DFT results

CH2 adsorbed on Rh(111) precovered with 1.9 (EtCp) per nm², 1.57 nm² cell by r²SCAN+rVV10//rev-vdW-DF2 (remark: the same calculation in rev-vdW-DF2 missed its lab check on clean surfaces; the slab's lower magnetic state isn't used; the clean surface's cell may differ in width) => adsorption energy relative to that on the clean surface (positive = destabilized) 0.25 eV